Calculated properties

r2SCAN+rVV10 on r2SCAN geometries predicts that brittle cleavage along a (111) sheet of Ge solutes occupying Si lattice sites in cobalt disilicide (CoSi2) (#225) (fluorite prototype, 2.05 Ge/nm² or 1 per 4 primitive cells in the plane, uncharged cell, cleavage between planes with d = 1.53 Å, Si outermost on both fracture surfaces) (remark: not checked against measurements) has a change in relaxed work of separation per Ge atom (bulk-to-surface segregation energy, negative if embrittling) of -0.67 eV, a relaxed (W_sep − W_sep,pure)/W_sep,pure of -5.7 % and a relaxed W_sep (total for the two surfaces) of 3.62 J m-2.